compound	space group	method	V/N [Å3/atom]
Ge2TeSe	R3m	hybrid DFT (HSE06)	25.6